Simulation summary

Calculations on the (201) facet of CuSbTe in C2/m with r2SCAN+rVV10 yield a surface energy of 0.34 J m⁻².
Calculations on a neutral Pr vacancy in Pr2MgIr2 in Immm (Pr-rich) with DFT-r2SCAN yield an E_f of 3.08 eV.
With DFT-r2SCAN, we obtain for MgHg2Te3 in Cc a volumetric mass density of 6.41 g/cc, a decomposition energy ΔEd (compound minus competing phases) of 13 meV/atom and an E_coh per atom of 2.05 eV per atom.
With DFT-r2SCAN, we obtain for LaYO3 in Ibca a modulus of rigidity (G) of 51 GPa and an E of 136 GPa.